First-principles data

Formula, Space group, System, Theory, Remark, Result
amorphous In-Ga-O with In:Ga = 1:1, -, "O atom (neighbours Ga at 1.89 Å (which has 4 O), Ga at 1.93 Å (4 O), Ga at 1.94 Å (4 O); 2.34 Å from the defect) at an O vacancy (charge 0; the missing O was bonded to 2 In and 2 Ga; nearest metals In at 2.0 Å, Ga at 2.0 Å, Ga at 2.4 Å, In at 2.9 Å and In at 3.4 Å)", r2SCAN with a full core hole, such values missed their lab check; a learned potential made the glass, shift of the onset of the O K-edge absorption (relative to the same atom without the defect) -0.13 eV; shift of the centroid of the O K-edge absorption (relative to the same atom without the defect) -0.58 eV
GaN, -, "B–F complex (B_Ga–F_i), charge 0, spin 1/2, about Cs symmetry, nucleus: B with 1 F at 1.38 Å and 3 N at 1.62 to 1.63 Å, part of the defect, 3.38 Å from the atom with the most spin", PBEsol on HSE06 geometries, -, isotropic ¹¹B hyperfine coupling a 7.90 MHz; axial ¹¹B hyperfine coupling b (A∥ = a + 2b) 2.83 MHz; quadrupole coupling eQVzz/h of ¹¹B 0.71 MHz; net spin on the atom (in its Voronoi cell) 0.013 electrons
4H-SiC, No. 186, "B–F complex (B_C–F_i), 4H polytype, charge +1, Cs symmetry, atom: the defect's F, with 1 B and 1 Si as neighbours", DFT-r2SCAN, -, "on-site force constant (stiffest axis, with all other atoms held) 41.3 eV/Å²; on-site force constant (middle axis, with all other atoms held) 5.02 eV/Å²; on-site force constant (softest axis, with all other atoms held) 2.93 eV/Å²"
MoP, P-6m2, Fe on Mo's site, optB86b-vdW on r2SCAN geometries, not checked against measurements, solution energy (against bulk Fe and bulk Mo) 1.15 eV